Computed values

## Ba2TiO4 (space group P21/c), Sb substituting for Ti, 1 in 4
r²SCAN results
calculated largest spacing between adjacent energy levels near the Fermi level: 1.746 eV
calculated E_LUMO − E_HOMO: 0.975 eV

## Al₂Ga₅P₃As₄ (space group P1, No. 1)
HSE06 results
calculated largest spacing between adjacent energy levels near the Fermi level: 2.117 eV
calculated E_LUMO − E_HOMO: 2.117 eV

## Zr₂HfS₄Se₂ (space group P-3m1, No. 164), S_{Se} (q = 0) center, periodic cell with 36 atoms
rVV10 results
calculated largest spacing between adjacent energy levels near the Fermi level: 0.566 eV
calculated E_LUMO − E_HOMO: 0.566 eV

## Ga₄In₃P₆As (space group Cm, No. 8), As_{Ga} (q = 0) center (site 4 of 4), periodic cell with 28 atoms
HSE06 results
calculated largest spacing between adjacent energy levels near the Fermi level: 0.604 eV
calculated E_LUMO − E_HOMO: 0.604 eV

## Th₂S₂SeH₂, Te_{Se} center in a sheet, 1 of 4 replaced
HSE06 results
calculated largest spacing between adjacent energy levels near the Fermi level: 3.717 eV
calculated E_LUMO − E_HOMO: 3.717 eV

## ZrPbO₃ (space group Pbam, No. 55)
HSE06 results
calculated largest spacing between adjacent energy levels near the Fermi level: 3.919 eV
calculated E_LUMO − E_HOMO: 3.919 eV

## InNaK₂I₄ (space group P2/m, No. 10), V_{K} (q = 0) center (site 1 of 2), periodic cell with 32 atoms
r²SCAN results
calculated largest spacing between adjacent energy levels near the Fermi level: 2.405 eV
calculated E_LUMO − E_HOMO: 0.363 eV

## zincblende ZnS, Mo_{Zn} center, 1 of 16 replaced
r2SCAN+rVV10 results
calculated largest spacing between adjacent energy levels near the Fermi level: 2.014 eV
calculated E_LUMO − E_HOMO: 0.822 eV
measured: undoped ZnS (β, F-43m): band gap 3.66 eV